Computed values

Within DFT-r2SCAN, ZnHf2ScN [P4/mmm] is found to have a L* of 75, an a* (CIELAB colour) of 2, a b* of -7 and a CIELAB chroma C* of 7.
Within DFT-r2SCAN, AlAgZr6 [I4/mmm] is found to have a L* of 79, an a* (CIELAB colour) of 4, a b* of 4 and a CIELAB chroma C* of 6.